First-principles data

* Ti2Mo2CN (I-4m2), at 3 GPa: PBE density of states within about 0.2 eV of the Fermi energy 0.834 states/eV per atom
* Fe7Ge4 (P-6m2, No. 187): WC total magnetic moment per atom 1.15 μB/atom
* MoRu (P-6m2, No. 187): vdW-DF-cx formation enthalpy 0.06 eV per atom
* SiC (P-6m2, No. 187), ε_biax = +1.2% in the (0001) plane: HSE06@PBE computed E_gap 2.25 eV [experiment: unstrained SiC (4H, P63mc): band gap 3.26 eV (below 5 K)]